Simulation summary

crystal	case	theory	remark	Bi character of the CBM [%]	Ec(minority spin) − Ec(majority spin) [eV]
4H-SiC (P63mc) doped with 3.8×10²⁰ cm⁻³ Bi (0.781% of the Si sublattice)	ordered array of neutral impurities on quasi-cubic (k) sites, 4 nearest-neighbor C, pure host's r2SCAN lattice, local symmetry 3m, spin-orbit coupling neglected	TASK on r²SCAN geometries	not checked against measurements; another form is close in energy, and other methods may prefer it	2.1	0.004